Computed values

Task: estimate the PBE result for Sc3Ge in Pm-3m, No. 221.
Answer: D_calc 4.15 g/cc, energy relative to competing phases 160 meV/atom, crystal binding energy relative to isolated atoms 4.43 eV atom⁻¹ and N(EF) 1.15 per eV per atom

Task: estimate the PBE result for Ru6U5Ge6 in Im-3m, No. 229.
Answer: D_calc 11.95 g/cc, energy relative to competing phases 148 meV/atom, crystal binding energy relative to isolated atoms 5.85 eV atom⁻¹ and N(EF) 1.61 per eV per atom

Q: What does r²SCAN+U give for RbVO2 in I-42d?
A: The D_calc is 4.11 g/cc.

Task: estimate the r²SCAN+rVV10 result for CrNaCsO4 in P63, No. 173.
Answer: D_calc 3.33 g/cc, energy relative to competing phases 33 meV/atom and crystal binding energy relative to isolated atoms 4.55 eV atom⁻¹

Task: estimate the r²SCAN result for VTlO3 in Cm, No. 8.
Answer: D_calc 6.21 g/cc, energy relative to competing phases 43 meV/atom and crystal binding energy relative to isolated atoms 5.12 eV atom⁻¹
Experimentally, VTlO3 (Pbcm) has a density of 6.09 g/cm³ (290 K).

Task: estimate the r²SCAN+rVV10 result for NaZnSb in P4/nmm.
Answer: D_calc 4.89 g/cc, energy relative to competing phases 11 meV/atom, crystal binding energy relative to isolated atoms 2.26 eV atom⁻¹ and N(EF) 0.08 per eV per atom

Q: What does r²SCAN give for BiRhGd in Pnma, No. 62?
A: The D_calc is 11.39 g/cc, the energy relative to competing phases is 20 meV/atom, the crystal binding energy relative to isolated atoms is 4.70 eV atom⁻¹ and the N(EF) is 0.55 per eV per atom.

Task: estimate the r²SCAN+U result for V6MnO7 in P-3m1, No. 164.
Answer: D_calc 5.26 g/cc, energy relative to competing phases 67 meV/atom and N(EF) 0.22 per eV per atom

Q: What does r²SCAN give for SnMgCa in Pnma, No. 62?
A: The D_calc is 3.76 g/cc, the energy relative to competing phases is -89 meV/atom, the crystal binding energy relative to isolated atoms is 3.00 eV atom⁻¹ and the N(EF) is 0.04 per eV per atom.

Task: estimate the PBE result for AgRhO3 in Im-3.
Answer: D_calc 7.69 g/cc, energy relative to competing phases 120 meV/atom, crystal binding energy relative to isolated atoms 3.92 eV atom⁻¹ and N(EF) 0.62 per eV per atom

Task: estimate the r²SCAN result for HfCaS2 in P63/mmc, No. 194.
Answer: D_calc 6.02 g/cc, energy relative to competing phases 226 meV/atom, crystal binding energy relative to isolated atoms 5.44 eV atom⁻¹ and N(EF) 0.18 per eV per atom

Task: estimate the r²SCAN+U result for corundum-type V2O3 in R-3c.
Answer: D_calc 4.90 g/cc
When V2O3 (R-3c) is measured, the density is 4.87 g/cm³ (corundum, given as specific gravity).